Calculated properties

wurtzite AlN (P63mc), Si on Al's site next to interstitial N, charge +1, spin 1/2, about Cs symmetry, nucleus: Al with 4 N at 1.87 to 1.88 Å, 3.7 Å from the atom with the most spin, mean of 2 alike | DD-PBE0 on HSE06 geometries | quadrupole coupling eQVzz/h of ²⁷Al: 2.55 MHz | net spin on the atom (in its Voronoi cell): 0.001 electrons
α-Al2O3 (R-3c), Os on Al's site, charge +2, spin 3/2, about C3 symmetry, nucleus: Al with 6 O at 1.84 to 1.96 Å, 3.33 Å from the atom with the most spin, mean of 3 alike | PBEsol on HSE06 geometries | quadrupole coupling eQVzz/h of ²⁷Al: -1.96 MHz | net spin on the atom (in its Voronoi cell): 0.007 electrons